Compound; Case; Theory; Remark; Result
amorphous HfO2 with 6.7 OH per nm²; reaction O-H* + Y(MeCp)3 → O-Y(MeCp)2* + MeCpH (Y(MeCp)3 = tris(methylcyclopentadienyl)yttrium), 1.19 nm² cell, gas at 10 Pa; transition-state theory on optB88-vdW//r2SCAN+rVV10; "r2SCAN+rVV10 missed its lab check on sticking probabilities; a lower path may exist; one patch of a glass that a learned potential made"; "log10(k_rev/s⁻¹) at 250 °C 9.5; log10 of the reactive sticking coefficient at 250 °C 0.0"
pristine W(110); "reaction [C4H9S]* + AlEt3 → Et* + [C4H9S]AlEt2 (AlEt3 = triethylaluminium) at a full inhibitor layer of butanethiol (bound by BuSH → C4H9S* + ½ H2; 6.1 per nm²), supercell area 1.48 nm², p_gas = 10 Pa"; transition-state theory on rev-vdW-DF2//r2SCAN+rVV10; "not checked against measurements; an inhibitor lifts off the surface, over an unknown barrier; from a constrained structure, not a true saddle; with estimated vibrations"; log10[k(250 °C)/s⁻¹] for the adsorbed precursor state reacting -31.9
a-SiO2 with an OH site density of 4.1 sites/nm²; "GaCl3 adsorbed on a full inhibitor layer of (dimethylamino)trimethylsilane (bound by SiMe3(NMe2) + H* → SiC3H9* + C2H7N; 2.8 per nm²), 1.45 nm² surface unit cell"; ωB97M-V//r2SCAN+rVV10; "not checked against measurements; one patch of a glass that a learned potential made; the slab has a lower form"; non-dissociative adsorption energy (negative if bound) -0.68 eV
bare TiN(100); "reaction MoO2Cl2 → MoO2Cl2* (between the inhibitors) at a full inhibitor layer of butylsilane (bound by SiH3(nBu) → SiC4H11* + ½ H2; 5.6 per nm²), 1.78 nm² cell"; optB88-vdW//r2SCAN+rVV10; "not checked against measurements; the reference layer relaxed to a lower form; the top may be a constrained point on the way into the layer"; "saddle-point energy relative to the isolated reactants 2.70 eV; transition-state energy relative to the adsorbed state 3.08 eV"
pristine Ru(0001); "reaction Ru(tmm)(CO)3 → C7H5O3Ru* + H* (by C-H scission; Ru(tmm)(CO)3 = tricarbonyl(trimethylenemethane)ruthenium) at a full inhibitor layer of (tert-butyl)(dimethylamino)dimethylsilane (bound by SiMe2(tBu)(NMe2) → SiC8H20N* + ½ H2; 1.9 per nm²), supercell area 1.57 nm², p_gas = 10 Pa"; transition-state theory on r2SCAN+rVV10; "not checked against measurements; an unconfirmed saddle; the inhibitors move aside, over an unknown barrier; with estimated vibrations"; "Arrhenius Ea of the reaction from the adsorbed state at 250 °C 1.24 eV; log10(ν / s⁻¹) of the reaction out of the adsorbed state at 250 °C 12.5; log10[k(250 °C)/s⁻¹] for the adsorbed precursor state reacting 0.5; log10(k_rev/s⁻¹) at 250 °C 2.8; log10 of the reactive sticking coefficient at 250 °C -12.1"
pristine Co(0001); "reaction CoCp2 → C10H9Co* + H* (by C-H scission; CoCp2 = bis(cyclopentadienyl)cobalt) at a full inhibitor layer of butanethiol (bound by BuSH → C4H9S* + ½ H2; 6.1 per nm²), less one molecule per cell,, supercell area 1.47 nm², p_gas = 10 Pa"; transition-state theory on rev-vdW-DF2//r2SCAN+rVV10; "not checked against measurements; a higher saddle may lie on the way; an unconfirmed saddle; its electronic state is in doubt; with estimated vibrations"; "Arrhenius Ea of the reaction from the adsorbed state at 250 °C 1.20 eV; log10[k(250 °C)/s⁻¹] for the adsorbed precursor state reacting -0.4"
dimerized Si(100)-(2×1) slab bearing one NH2 per dimer along one side of the row and one H per dimer along the other; Mo(CO)6 adsorbed, supercell area 1.18 nm², p_gas = 10 Pa; transition-state theory on HSE06-D3(BJ)//r2SCAN+rVV10; not checked against measurements; common logarithm of the fraction of sites occupied by the intact molecule at equilibrium at 250 °C, disregarding reactions -8.1
amorphous MoO3 with 4.1 OH per nm² (a model of molybdenum's native oxide), carrying the product of O-H* + Ru(dmpd)2 → O-Ru(dmpd)* + Hdmpd; H2 adsorbed, 1.46 nm² surface unit cell; optB88-vdW//r2SCAN+rVV10; "not checked against measurements; one patch of a glass that a learned potential made; the precursor's own reaction is doubtful"; non-dissociative adsorption energy (negative if bound) -0.16 eV